- NaBC in P63/mmc: DFT (r2SCAN) net spin moment 0.0 μB/atom
- Fe4GeSiB2 in I4/mcm: DFT (r2SCAN) net spin moment 0.0 μB/atom
- In₂P₂Se₃S₅ in P2₁, no. 4: HSE06+D3 net spin moment 0.0 μB/atom
- Sr₇LaMn₈Se₈O₄₈ in P1, no. 1: r2SCAN+U (remark: the magnetic order is undecided) net spin moment 0.0 μB/atom
- La₄Si₃ in I4̄3d, no. 220: r2SCAN+rVV10 net spin moment 0.0 μB/atom
- PdAlGe2Ir2Te3 in P21/c: r2SCAN+rVV10 net spin moment 0.0 μB/atom
- Zn2InSbN4 in Pmn21: r2SCAN+rVV10 net spin moment 0.0 μB/atom
- LaAg₁₃Al₁₂O₂₆ in R3̄, no. 148: DFT (r2SCAN) net spin moment 0.0 μB/atom
- V4Mo3Tc in Pmmm: DFT (r2SCAN) net spin moment 0.0 μB/atom
- GaVO3 in P-1: r2SCAN+U net spin moment 0.0 μB/atom
- germanium oxide in C2/c, no. 15: DFT (r2SCAN) net spin moment 0.0 μB/atom
- PbY2S4 in Cmcm: DFT (r2SCAN) net spin moment 0.0 μB/atom
- Tl₂W₂O₇ in P2₁/c, no. 14: r2SCAN+U+rVV10 net spin moment 0.0 μB/atom
- ZnAlAsS in R3m, no. 160: HSE06+D3 net spin moment 0.0 μB/atom
- Mn₃₅Sb₂O₄₀ in P1̄, no. 2: r2SCAN+U net spin moment 0.1 μB/atom
- CaAlCrO4 in P21/m: DFT (r2SCAN) net spin moment 0.0 μB/atom
- UTe₁₅O₄₈ in R3̄, no. 148: r2SCANh net spin moment 0.0 μB/atom
- CsNa₂Ti₃₀Mo₆N₃₉ in P3̄, no. 147: DFT (r2SCAN) net spin moment 0.0 μB/atom
- Ti₄Sb₂Se₃S₈ in P1̄, no. 2: r2SCAN+rVV10 net spin moment 0.0 μB/atom
- KTi₄GeO₂Te₂ in Amm2, no. 38: DFT (r2SCAN) net spin moment 0.0 μB/atom
- BaSrTa₂O₇ in Immm, no. 71: hybrid DFT (HSE06) net spin moment 0.0 μB/atom
- cobalt sesquioxide in C2/m, no. 12: r2SCAN+U+rVV10 net spin moment 0.0 μB/atom
- LiCu3Zr2O6 in P63/mcm: DFT (r2SCAN) net spin moment 0.0 μB/atom
- Ni8OSe15 in Cm: DFT (r2SCAN) (remark: the magnetic order is undecided) net spin moment 0.0 μB/atom